DFT results

RbPrTe$_{4}$ (P4/nbm)
functional: r2SCAN+rVV10
remark: without LO-TO splitting
ω$_{max}$(Γ): 181 cm⁻¹

KZnSb (P63/mmc)
functional: r2SCAN+rVV10
remark: without LO-TO splitting
ω$_{max}$(Γ): 212 cm⁻¹